TM predicts that CrCoF6 (R-3) (remark: doubtful: it includes the strain energy of another functional's geometry) has a formation energy of -2.3 eV/atom.
optB88-vdW predicts that Ge4O9Pb (#5) has a computed band gap of 3.8 eV.
DFT (PBEsol) gives FOSm (#129) a volume of 12 Å³/atom.
In experiments on unstrained Cu2SiTe4Zn (tetragonal, I-42m), the band gap is 1.47 eV. HSE06 hybrid DFT gives stannite Cu2SiTe4Zn (+0.8% biaxial strain parallel to (001)) a computed band gap of 1.1 eV.
r2SCAN meta-GGA gives Ca2CuF8 (#12) (+1% biaxial strain parallel to (010)) a computed band gap of 0.0 eV.
HSE06 hybrid DFT gives CdP2Pb (#115) (remark: doubtful: it includes the strain energy of another functional's geometry) a formation energy of 0.1 eV/atom.
HSE06 hybrid DFT predicts that Co7Ni5 (#25) (uniaxial strain ∥ [001]: +1%) (remark: doubtful: the cell isn't fully relaxed) has a net magnetic moment of 1.6 μB/atom.
r2SCAN meta-GGA gives Cd4HgZnSe6 (P3m1) a shear modulus (Hill average) of 15.62 GPa, a Young's modulus (Hill average) of 42.65 GPa, an elastic constant C11 of 72.62 GPa, an elastic constant C12 of 43.53 GPa and an elastic constant C13 of 38.13 GPa.
Stillinger-Weber (force field) gives Zn6TeS5 (P31m) an elastic constant C44 of 26.08 GPa, a Poisson's ratio (Hill average) of 0.333, a longitudinal speed of sound in a polycrystal of 5.103 km/s, a transverse speed of sound in a polycrystal of 2.554 km/s and an elastic Debye temperature of 307.5 K.
r2SCAN+SOC gives SrYMg4Pt2 (Amm2) (+2% uniaxial strain along [100]) a density of states within about 0.2 eV of the Fermi level of 0.522 states/eV per atom.
GFN1-xTB (tight binding) gives CGe2Si (#166) (P = 2 GPa) a density of states within about 0.2 eV of the Fermi level of 0.506 states/eV per atom.
GAM gives FeIn3Ir4 (#123) (-1.2% biaxial strain parallel to (001)) (remark: doubtful: it relaxed to a cell whose proportions differ from the given one's by over 8%) a density of states within about 0.2 eV of the Fermi level of 0.450 states/eV per atom, a spin polarisation near the Fermi level of -34.42 %, a largest spin moment on one atom of 3.426 μB, an energy relative to the unstrained cell of 0.804 meV/atom and a mean in-plane stress, positive in tension of -0.693 GPa.
HISS gives CrN5Nb2Ti2 (#160) a largest spin moment on one atom of 2.517 μB.
PBEsol+DMFT gives Ag2CuNiO4 (#10) a computed band gap of 0.0 eV.
HSE06 hybrid DFT predicts that Cd5NiTi2 (#139) (remark: without LO-TO splitting) has a highest zone-center phonon frequency of 234 cm-1.
MACE-MPA-0 (machine-learned potential) gives Cd2Ta3 (#139) (remark: doubtful: it relaxed to a cell whose proportions differ from the given one's by over 8%) a formation energy of 0.2 eV/atom.